α-quartz SiO2(0001) surface with 9.7 geminal OH groups per nm², etch step (*O)SiF3 + HF(g) + MeOH(g) → *OH + CH3OH(g) + SiF4(g) (HF breaking the last Si-O back bond, with MeOH as the proton's relay; once the site has reacted with 1 HF), in-plane cell area of 1.44 nm² by transition-state theory on r2SCAN+rVV10 (remark: this method missed its lab check on barriers; the products lie above the transition state) -> log₁₀[k(25 °C)/s⁻¹] for reaction from the adsorbed complex -6.6, log₁₀[k(250 °C)/s⁻¹] for reaction from the adsorbed complex 0.4, log₁₀[k(600 °C)/s⁻¹] for reaction from the adsorbed complex 4.1
2×1-reconstructed Si(100) with each dimer atom terminated by one H, reaction Si-H* + Mn(iPr-amd)2 → Si-Mn(iPr-amd)* + HiPr-amd (ligand exchange on a hydrogen-ended surface; iPr-amd = N,N'-diisopropylacetamidinato), surface supercell of 1.18 nm² by transition-state theory on r2SCAN+rVV10 (remark: not checked against measurements; crowded by its periodic images; the products lie above the transition state) -> lg(k/s⁻¹), adsorbed state → TS, at 100 °C 6.5, lg(k/s⁻¹), adsorbed state → TS, at 200 °C 7.8, lg(k/s⁻¹), adsorbed state → TS, at 300 °C 8.7, lg(k/s⁻¹), adsorbed state → TS, at 400 °C 9.3